Simulation summary

amorphous Al2O3 with a surface OH density of 7.2 nm⁻², Cl atom (bonded to Hf; accepting 3 H bonds from O) of intact adsorbed HfCp2Cl2, coverage 0.90 per nm² / HSE06 ΔSCF on r²SCAN+rVV10 geometries (remark: its lab check passed, but had no case like this; one small patch, and a learned potential made the glass; the surface is metastable, as it has a lower form) / Cl 2p3/2 XPS peak position on a binding-energy scale zeroed at the adsorbate-free surface's vacuum level and calibrated with one measured line 203.38 eV
the gas-phase reaction ZnH(iBu) → ZnH2 + Me2C=CH2 / ωB97M-V//PBE0-D3(BJ) (remark: not checked against measurements) / Δ‡H at 298 K (one step) 168.4 kJ mol⁻¹ / single-step Gibbs free energy barrier at 298 K and 1 bar 171 kJ mol⁻¹ / single-step Gibbs free energy barrier at 500 K and 1 bar 171 kJ mol⁻¹ / single-step Gibbs free energy barrier at 700 K and 1 bar 172 kJ mol⁻¹
SiF2I2 adsorbate on Mo3Si(110), Si-terminated / detailed balance with unit sticking on optB88-vdW//rev-vdW-DF2 (remark: the same calculation in rev-vdW-DF2 missed its lab check on binding energies; some starts fell apart, so it may be short-lived) / log₁₀ of the desorption rate coefficient in s⁻¹ at 200 °C -0.8 / log₁₀ of the desorption rate coefficient in s⁻¹ at 300 °C 2.2 / log₁₀ of the desorption rate coefficient in s⁻¹ at 400 °C 4.3
single-layer h-BN (no substrate) with Ge_B next to V_N / r²SCAN+rVV10 (remark: a lower bound, as the guest's own compounds aren't counted; not checked against measurements) / formation energy in charge state 0, B-rich conditions, with Ge in equilibrium with diamond-structure Ge 5.73 eV / formation energy in charge state 0, N-rich conditions, with Ge in equilibrium with diamond-structure Ge 5.73 eV
OH-terminated amorphous SiO2 (4.1 OH nm⁻²), RuO4 adsorbed, 1.45 nm² cell / transition-state theory on HSE06-D3(BJ)//r²SCAN+rVV10 (remark: not checked against measurements; one patch of a glass that a learned potential made; the slab has a lower form) / activation energy of non-dissociative desorption at 250 °C (Arrhenius) 0.58 eV / common logarithm of k_des in s⁻¹ for the molecularly adsorbed species leaving intact at 150 °C 8.2 / common logarithm of k_des in s⁻¹ for the molecularly adsorbed species leaving intact at 250 °C 9.6 / common logarithm of k_des in s⁻¹ for the molecularly adsorbed species leaving intact at 350 °C 10.5 / common logarithm of k_des in s⁻¹ for the molecularly adsorbed species leaving intact at 450 °C 11.1
trigonal Pt2Al3 intermetallic [P-3m1], antisite Pt on the Al sublattice, site of multiplicity 2 and symmetry 3m. / PBEsol + dilute-defect thermodynamics (remark: not checked against measurements) / apparent activation energy of defect formation at 300 °C in the perfectly stoichiometric compound 2.56 eV / effective defect formation energy E_f,eff from the local Arrhenius slope of concentration at 300 °C, off-stoichiometric with 0.2 at.% excess Al 4.24 eV / effective defect formation energy E_f,eff from the local Arrhenius slope of concentration at 300 °C, off-stoichiometric with 0.2 at.% excess Pt 0.54 eV
gaseous CH2(SiCl3)2⁺, doublet, cation of: bis(trichlorosilyl)methane / ωB97X-D3(BJ) / shortest Si–Cl bond length 1.993 angstrom / largest silicon–chlorine bond length 2.163 angstrom / shortest C–Si bond length 1.838 angstrom / largest carbon–silicon bond length 1.843 angstrom / d(C-H) 1.096 angstrom
organosilicate glass (SiCOH) with 25% of the bridging O atoms replaced by CH2 (Si32C16O48H32 supercell), reaction Si-O + HBr → Si-Br + H-O of one molecule with one Si-O bond, at one 1.6 Å bond picked as typical, with the attacked Si bonded to 4 O, and the leaving O to 2 Si at an angle of 158° to the bond / PBE0-D3(BJ) on r²SCAN+rVV10 geometries (remark: not checked against measurements; the glass is a bond-switching model) / insertion energy of the intact molecule from the gas phase to a site beside the bond in the empty glass -0.43 eV
pristine W(110), reaction HfCl4 → HfCl3* + Cl* at a full inhibitor layer of butylamine (bound by BuNH2 → C4H10N* + ½ H2; 6.1 per nm²), 1.48 nm² cell / r²SCAN+rVV10 (remark: not checked against measurements; a higher saddle may lie on the way; from a constrained structure, not a true saddle; the top may be a constrained point on the way into the layer) / transition-state energy referenced to the reactants at infinite separation 2.74 eV / change in transition-state energy on inhibition, inhibited minus uninhibited, most favourable site on each surface 5.76 eV
hexagonal wurtzite AlN containing scandium on 41.7% of cation sites, arranged as whole columns along [0001], stress-free, Al28Sc20N48 cell, single domain / r²SCAN+rVV10 / piezoelectric tensor element e33 2.98 C/m2 / piezoelectric tensor element e31 -0.82 C/m2 / piezoelectric tensor element e15 -0.22 C/m2 / e31,f -3.04 C/m2
amorphous HfO2 with a surface OH density of 6.7 nm⁻², Hf atom (in Cl3Hf; bonded to 3 Cl, and to 2 O of the surface) of the adsorbed product of the step O-H* + HfCl4 → O-HfCl3* + HCl, coverage 0.84 per nm² / HSE06 ΔSCF on r²SCAN+rVV10 geometries (remark: its lab check passed, but had no case like this; one small patch, and a learned potential made the glass; the product may have lower forms; less sure for a transition metal in a compound) / Hf 4f7/2 CLS relative to the substrate component 0.72 eV
antiparallel ZrSe2 homobilayer with the stacking sequence AbC AcB, at +4% biaxial strain, sites lettered from the bottom, anions in capitals / rev-vdW-DF2 (remark: not checked against measurements) / VB edge position relative to E_vac on the upper side -6.004 eV / E_CBM w.r.t. the vacuum above the top surface -5.233 eV
surface reaction Al(N(CH3)2)Cl2(ads) → Al(N(CH3)2)Cl(ads) + Cl(ads) on Al-terminated γ-TiAl(110) / rev-vdW-DF2 (remark: this method puts whole depositions too far uphill) / reaction energy at infinite separation of the adsorbed species 0.21 eV
N on O's site in amorphous In-Ga-Zn oxide (In:Ga:Zn = 10:1:1), at an O site originally bonded to In at 2.01 Å, In at 2.12 Å, In at 2.14 Å / HSE06 (remark: a learned potential made the glass; not checked against measurements, and a related check on crystals missed; one site in one model) / trap level Et − Ev (+/-) 1.67 eV
Mg at the Σ5(001) twist GB in fcc Cu, substituting for Cu, 3.13 solute atoms per nm² / r²SCAN / min. Mg-Cu interatomic distance, d_min 2.69 angstrom / Bader charge of the Mg solute 1.59 e / extra boundary-normal displacement of the grains compared with the clean boundary (positive = expansion) 0.14 angstrom
TiN(100) (clean surface), reaction MoF6 → MoF5* + F* at a full inhibitor layer of bis(dimethylamino)dimethylsilane (bound by SiMe2(NMe2)2 → SiC4H12N* + C2H6N*; 1.1 per nm²), less one molecule per cell,, 1.78 nm² cell / r²SCAN+rVV10 / q_Bader of the reacting Ti atom at the transition state 1.91 e / q_Bader of the reacting Mo atom at the transition state 2.14 e / q_Bader of the reacting F atom at the transition state -0.73 e
ZrB2 [P6/mmm], Al migration by the interstitial mechanism / r²SCAN (remark: not checked against measurements) / energy cost of the true interstitial over the most stable form, where it replaces a host atom on its site 3.65 eV
pristine (010) facet of Pnma NiSi (smallest lattice constant b), surface Ni atom (bonded to 5 Si, and to Zr of the adsorbate; 1.3 Å below the adsorbate-free surface's top heavy atom) beside intact adsorbed ZrCl4, coverage 0.89 per nm² / PBEsol ΔSCF on r²SCAN+rVV10 geometries (remark: its lab check passed, but had no case like this; the thin slab distorts; the surface is metastable, as it has a lower form; its calibration, in a metal, may not carry over; a bond of the surface opens) / Ni 2p3/2 binding energy (referenced to the Fermi level, calibrated to one measured line) 853.21 eV
Sb substituting for one Sc atom at a depth of 2.6 Å in Al/Sc-terminated Al3Sc(111), Sb relaxes off the site / BEEF-vdW on rescaled rev-vdW-DF2 geometries (remark: the same calculation in rev-vdW-DF2 missed its lab check on pure metals) / energy change on replacing one scandium atom with antimony drawn from gaseous SbH3 less 3/2 H2, the removed atom going to solid scandium 1.42 eV / E_segr from a like site at 4.9 Å depth to this site (negative if exothermic) -1.05 eV
amorphous InGaZnO4 with a surface OH density of 6.9 nm⁻², surface Ga atom (bonded to 5 O, and to Cl of the adsorbate; 1.8 Å below the adsorbate-free surface's top heavy atom) beside intact adsorbed MoO2Cl2, coverage 0.86 per nm² / r²SCAN on r²SCAN+rVV10 geometries (remark: one small patch, and a learned potential made the glass; the surface is metastable, as it has a lower form; partly dissociated, with a bond stretched by over 18%; at best metastable, as a reacted form is lower; a bond of the surface opens) / ground-state q_Bader(Ga) 1.92 e / net Bader charge of the core-ionized gallium atom, core-hole charge included 2.29 e
rutile TiO2, N atom occupying an O lattice site, in the growth that favours it most, with chemical potentials relative to the elements of -1.03 eV for N and -3.54 eV for O / r²SCAN with HSE06 band edges (remark: an unsure finite-size correction; not checked against measurements) / formation energy (charge +5, Fermi level at VBM) -4.20 eV
amorphous ternary oxide containing indium and zinc in a mole ratio of 1 to 2, In atom (with a share of the trapped electrons; neighbours O at 2.17, 2.20, 2.34 and 2.45 Å; nearest metal Zn at 2.68 Å; 2.53 Å from the defect) at interstitial H (charge -1; as a hydroxyl; nearest metals Zn at 2.5 Å, Zn at 2.5 Å, In at 2.5 Å, Zn at 2.6 Å and Zn at 2.8 Å) / r²SCAN ΔSCF (remark: not checked against measurements; a learned potential made the glass; metals trap two of the electrons, and in HSE06 such forms are almost never as stable as charge +1; without the cell's charged background, about 0.2 eV higher per unit of positive charge) / core-electron binding energy shift ΔCEBE of In 3d from the In mean in the defect-free film 0.06 eV
substrate-free film of 10 cation planes cut parallel to (110) from a halite-type MgO crystal (Fm-3m), 2×2 cell, with 1 × (3 O replaced by 2 N) on each face per 50 Å² cell / r²SCAN+rVV10 (remark: not checked against measurements) / cation layer 1–2 spacing change vs. bulk (layer 1 at surface, avg. of both sides) -3.0 % / cation layer 2–3 spacing change vs. bulk (layer 1 at surface, avg. of both sides) -2.4 % / cation layer 3–4 spacing change vs. bulk (layer 1 at surface, avg. of both sides) 1.5 % / cation layer 4–5 spacing change vs. bulk (layer 1 at surface, avg. of both sides) -0.7 % / cation layer 5–6 spacing change vs. bulk (layer 1 at surface, avg. of both sides) 0.6 %
S-decorated O vacancy near the interface of amorphous SiO2 on amorphous InGaZnO4 (interface model 2), 1.2 Å into the amorphous InGaZnO4 from interface 1 / HSE06 (remark: one site in one model; includes a wider rearrangement of the stack; its depth differs with its charge; this method missed its lab check) / (+2/0) charge transition level above the a-InGaZnO4 VBM 1.50 eV
GaMe3 adsorbed on hydroxylated wurtzite ZnO(0001), with 5.6 bridging OH per nm², coverage 0.92 per nm², intact / ωB97M-V//r²SCAN+rVV10 (remark: not checked against measurements; the slab has an unscreened polarization field; at best metastable, as a reacted form is lower in r2SCAN+rVV10; a bond of the surface opens) / electronic adsorption energy ΔE_ads, exothermic negative -1.64 eV
gas-phase reaction Al(dmap)Cl2 → Al(CH3)Cl2 + CH3N(CH3)CH2CHO, dmap: 1-dimethylamino-2-propoxide / transition-state theory on PBE0-D3(BJ) with Lindemann falloff (remark: the same calculation in ωB97M-V missed its lab check on main-group rates; the saddle lies below the separated products) / log10 of the first-order rate constant in s⁻¹ at 300 °C under 100 Pa of N2 -12.4
dissociation of adsorbed CH3CH2C into adsorbed CH3CHC and H on Rh(211) / rev-vdW-DF2 / C–H distance in the transition state, breaking bond 1.62 angstrom / absolute value of the transition-state imaginary frequency, frozen slab 839 cm^-1 / net adsorbate charge at the transition state from Bader analysis -0.26 e / ZPE difference between transition state and initial state -0.15 eV
rs-MgO (16-f.u. supercell, 2 Mg replaced with Be), one quasi-random cell, (001) film at -2% biaxial strain, space group P1, pseudocubic axes a ≤ b / r²SCAN+rVV10 (remark: not checked against measurements; includes local shifts around the defects) / average Mg polar off-centering along a 0.020 angstrom / mean Mg polar displacement ⟨ub⟩ 0.007 angstrom / mean polar displacement Δ_Mg along c 0.033 angstrom / ionic contribution to the polarization based on formal charges 19.2 μC/cm2
hexagonal gallium nitride GaN [P63mc], wurtzite structure, under a constant hydrostatic pressure of 8 GPa, in tension along [2-1-10], other stresses relaxed, stress and strain counted from the hydrostatic state / r²SCAN / ρv² of the slowest elastic wave at 20% elongation 20.4 GPa
F/Si(111) (1 ML, one F on each top Si), surface F atom (bonded to Si; level with the surface's top heavy atom; one of 9 alike) / r²SCAN+rVV10 (remark: an idealized termination) / length of the F–Si bond 1.60 angstrom
amorphous ternary oxide containing indium and zinc in a mole ratio of 1 to 3, O atom (bonded to 1 In and 3 Zn; 3.36 Å from the defect) at an O vacancy (charge 0; the missing O was bonded to 1 In and 3 Zn; nearest metals Zn at 1.7 Å, Zn at 1.8 Å, In at 2.0 Å, Zn at 2.4 Å and In at 3.3 Å) / HSE06 on r²SCAN geometries (remark: such values missed their lab check; a learned potential made the glass) / electric quadrupole coupling constant C_Q of the O-17 nucleus -2.65 MHz
trigonal Pd2Al3 intermetallic [P-3m1], antisite mixing between the sublattices, long-range order parameter 0.75, where 1 is ordered and 0 random, atoms at rest, averaged over directions / r²SCAN + Kubo-Greenwood on PBEsol geometries (remark: not checked against measurements) / ρ0 67.9 μΩ·cm